Formula	Case	Functional	Remark	Result
V_Si near the interface of SiO2 on the polar faces of 4H-SiC, model 4	6.4 Å from the SiO2/4H-SiC(000-1) interface (C face, interface 2), on the SiC side, site bonded to 4 C	hybrid DFT (HSE06)	one site in one model; the defect moves or rebonds away from this site; a broken-symmetry spin state	net magnetic moment (spin only) in charge state 0 0.00 Bohr magnetons; closest C–C distance across the vacancy at charge 0 1.56 angstrom; maximum on-site spin moment from Hirshfeld partitioning, on C, charge state 0 -0.47 Bohr magnetons
O interstitial near the amorphous SiO2/amorphous InGaZnO4 interface	4.7 Å inside amorphous InGaZnO4 from interface 1, coordinated by 1 In, 1 O and 1 Zn in the +2 charge state and by 1 Ga, 1 In and 1 Zn in the -2 state	hybrid DFT (HSE06)	one site in one model	net magnetic moment (spin only) in charge state -1 1 Bohr magnetons; shortest bond distance from the O atom, to a neighbouring Zn, charge state -1 2.063 angstrom; IAO charge of the O atom, charge state -1 -0.61 e; maximum on-site spin moment from Hirshfeld partitioning, on O, charge state -1 0.73 Bohr magnetons
Ge vacancy near the GeO2/Ge(001) interface	5.1 Å into Ge from interface 1, 4-fold Ge-coordinated site	hybrid DFT (HSE06)	one site in one model	net magnetic moment (spin only) in charge state -3 1 Bohr magnetons; closest Ge–Ge distance across the vacancy at charge -3 3.06 angstrom; maximum on-site spin moment from Hirshfeld partitioning, on Ge, charge state -3 0.18 Bohr magnetons
near-interface O vacancy at the nitrided SiO2/Si(001) interface	layer: amorphous SiO2, distance from interface 1: 0.1 Å, bonded atoms: 2 Si	hybrid DFT (HSE06)	one site in one model	net magnetic moment (spin only) in charge state 0 0.00 Bohr magnetons; closest Si–Si distance across the vacancy at charge 0 2.44 angstrom
system of one Cl atom and a single unsupported 1H-MoS2 sheet without defects	where it comes down on the surface	rev-vdW-DF2 on r²SCAN+rVV10 geometries	-	magnetic moment from the integrated net spin density 1 Bohr magnetons
Os on Pd's site in free-standing monolayer PdSe2 (pentagonal)	-	hybrid DFT (HSE06)	such sites, shapes and spins missed their lab check	overall spin moment when the charge is -1 1 Bohr magnetons; nearest-neighbour Os–Se distance in charge state -1 2.42 angstrom; Bader charge of the Os atom in charge state -1 0.32 e
an As vacancy near the interface of pseudomorphic In0.5Al0.5As on In0.5Ga0.5As(001)	6.6 Å into the In0.5Ga0.5As from interface 1, at a site bonded to 2 Ga + 2 In	hybrid DFT (HSE06)	one site in one model	net magnetic moment (spin only) in charge state -2 1 Bohr magnetons; shortest Ga–In separation across the vacancy, charge state -2 2.75 angstrom; maximum on-site spin moment from Hirshfeld partitioning, on Ga, charge state -2 0.16 Bohr magnetons
a Si dangling bond (backed by three N) with added F near the interface of Si3N4 on GaN(1-100)	5.0 Å into the amorphous Si3N4 from interface 2	hybrid DFT (HSE06)	one site in one model	net magnetic moment (spin only) in charge state 0 0.00 Bohr magnetons; shortest bond distance from the F atom, to a neighbouring Si, charge state 0 1.594 angstrom; IAO charge of the F atom, charge state 0 -0.54 e
isolated NO molecule on unsupported graphene with a V_6 pore (one hexagon removed) lined by 6 N atoms in place of C	in the van der Waals well	HSE06-D3(BJ) on r²SCAN+rVV10 geometries	the spin state depends on the k-mesh	magnetic moment from the integrated net spin density 0.97 Bohr magnetons
O vacancy decorated with 2 F atoms in the interfacial region of orthorhombic Hf0.5Zr0.5O2(100) on amorphous Al2O3	distance from interface 1 into the amorphous Al2O3: 0.0 Å	hybrid DFT (HSE06)	one site in one model	net magnetic moment (spin only) in charge state +1 1 Bohr magnetons; maximum on-site spin moment from Hirshfeld partitioning, on O, charge state +1 0.48 Bohr magnetons
W_Zn-H complex near the a-Al2O3/a-InGaZn4O7 interface	distance from interface 1 into the amorphous Al2O3: 0.0 Å	hybrid DFT (HSE06)	one site in one model; the passivant doesn't stay bonded at the defect; its depth differs with its charge	net magnetic moment (spin only) in charge state +4 1 Bohr magnetons; maximum on-site spin moment from Hirshfeld partitioning, on W, charge state +4 0.78 Bohr magnetons
(Si_MoV_S) pair in suspended monolayer 2H-MoS2	-	hybrid DFT (HSE06)	such sites, shapes and spins missed their lab check	overall spin moment when the charge is -1 1 Bohr magnetons; nearest-neighbour Si–S distance in charge state -1 2.19 angstrom; Bader charge of the Si atom in charge state -1 2.35 e; nearest-neighbour Si–S distance in charge state -2 2.21 angstrom; Bader charge of the Si atom in charge state -2 2.46 e
O interstitial at SiO2/polar Al0.25Ga0.75N interfaces	0.3 Å into the amorphous SiO2 from interface 2, the N face, (000-1), of Al0.25Ga0.75N against SiO2, bonded to 1 Ga + 1 O + 1 Si at charge +2, bonded to 1 Ga + 1 Si at charge -2	hybrid DFT (HSE06)	one site in one model; its depth differs with its charge	net magnetic moment (spin only) in charge state -2 0.00 Bohr magnetons; shortest bond distance from the O atom, to a neighbouring Si, charge state -2 1.615 angstrom; IAO charge of the O atom, charge state -2 -0.89 e
interstitial O near the interface of amorphous HfO2 on amorphous InGa3Zn2O8	3.4 Å into the amorphous HfO2 from interface 2, bonded to 2 Hf + 1 O at charge +2, bonded to 3 Hf at charge -2	hybrid DFT (HSE06)	one site in one model; the defect moves or rebonds away from this site; its depth differs with its charge	net magnetic moment (spin only) in charge state -1 1 Bohr magnetons; shortest bond distance from the O atom, to a neighbouring Hf, charge state -1 2.016 angstrom; IAO charge of the O atom, charge state -1 -0.77 e; maximum on-site spin moment from Hirshfeld partitioning, on O, charge state -1 0.63 Bohr magnetons
O vacancy with added N near the interface of Al2O3 on GaAs(001) terminated by As	a-Al2O3 region, 1.8 Å from interface 1 (top face of As-terminated GaAs(001) facing Al2O3)	hybrid DFT (HSE06)	one site in one model	net magnetic moment (spin only) in charge state -1 0.00 Bohr magnetons; shortest bond distance from the N atom, to a neighbouring Al, charge state -1 1.792 angstrom; IAO charge of the N atom, charge state -1 -1.16 e
a Ga vacancy near the interface of Al2O3 on In0.5Ga0.5As(110)	5.0 Å into the In0.5Ga0.5As from interface 1, the upper (110) face of In0.5Ga0.5As against Al2O3, at a site bonded to 4 As	hybrid DFT (HSE06)	one site in one model	net magnetic moment (spin only) in charge state -1 0.00 Bohr magnetons; closest As–As distance across the vacancy at charge -1 3.59 angstrom
a Si dangling bond (backed by three O) with B in place of the Si near the interface of SiO2 on Si0.75Ge0.25(001) strained to Si	3.6 Å into the amorphous SiO2 from interface 2	hybrid DFT (HSE06)	one site in one model	net magnetic moment (spin only) in charge state 0 0.00 Bohr magnetons; shortest bond distance from the B atom, to a neighbouring O, charge state 0 1.366 angstrom; IAO charge of the B atom, charge state 0 0.74 e
N vacancy in the interfacial region of pseudomorphic Al0.5Ga0.5N on GaN(0001)	d = 3.6 Å from interface 2 into GaN, (000-1) N-face of GaN abutting Al0.5Ga0.5N, NN: 4 Ga	hybrid DFT (HSE06)	one site in one model	net magnetic moment (spin only) in charge state 0 1 Bohr magnetons; closest Ga–Ga distance across the vacancy at charge 0 2.92 angstrom; maximum on-site spin moment from Hirshfeld partitioning, on Ga, charge state 0 0.16 Bohr magnetons
interstitial O near the interface of amorphous HfO2 on amorphous InGaZnO4	0.7 Å into the amorphous InGaZnO4 from interface 1, bonded to 1 In + 1 O at charge +1, bonded to 1 Ga + 1 In + 1 Zn at charge -2	hybrid DFT (HSE06)	one site in one model	net magnetic moment (spin only) in charge state +1 1 Bohr magnetons; length of the shortest bond formed by the O atom, with O, in the +1 charge state 1.307 angstrom; IAO charge of the O atom, charge state +1 -0.23 e; maximum on-site spin moment from Hirshfeld partitioning, on O, charge state +1 0.49 Bohr magnetons
interstitial H near the interface of amorphous Al2O3 on monolayer MoS2	0.3 Å into the monolayer MoS2 from interface 2, bonded to 1 O at charge +1, bonded to 1 S at charge -1	HSE06+D3(BJ)	one site in one model; its depth differs with its charge	net magnetic moment (spin only) in charge state +1 0.00 Bohr magnetons; shortest bond distance from the H atom, to a neighbouring O, charge state +1 0.958 angstrom; IAO charge of the H atom, charge state +1 0.42 e
one B guest atom on free-standing monolayer 1H-MoS2 in which one S of the top face is swapped for O	site reached from the underside	HSE06-D3(BJ) on r²SCAN+rVV10 geometries	bonds of the sheet break open	magnetic moment from the integrated net spin density 1 Bohr magnetons; theoretical Γ-point band gap (81-atom sheet supercell) 1.60 eV
missing O atom with H added, near the boundary of amorphous La2O3 on amorphous SiO2	distance from interface 1 into the amorphous La2O3: 0.5 Å	hybrid DFT (HSE06)	one site in one model	net magnetic moment (spin only) in charge state -1 0.00 Bohr magnetons; shortest bond distance from the H atom, to a neighbouring La, charge state -1 2.340 angstrom; IAO charge of the H atom, charge state -1 -0.26 e
interstitial H near the Ge(001)/HfO2 interface	upper (001) Ge/HfO2 face, interface 1, 3.9 Å into Ge, bonded to 1 Ge (charge +1) or 1 Ge (charge -1)	hybrid DFT (HSE06)	one site in one model	net magnetic moment (spin only) in charge state 0 1 Bohr magnetons; shortest bond distance from the H atom, to a neighbouring Ge, charge state 0 1.682 angstrom; IAO charge of the H atom, charge state 0 -0.07 e; maximum on-site spin moment from Hirshfeld partitioning, on Ge, charge state 0 0.27 Bohr magnetons
a Ge dangling bond (backed by two Si and one Ge) with added F near the interface of SiO2 on relaxed Si0.5Ge0.5(001)	0.6 Å into the Si0.5Ge0.5 from interface 2	hybrid DFT (HSE06)	one site in one model	net magnetic moment (spin only) in charge state 0 0.00 Bohr magnetons; shortest bond distance from the F atom, to a neighbouring Ge, charge state 0 1.751 angstrom; IAO charge of the F atom, charge state 0 -0.53 e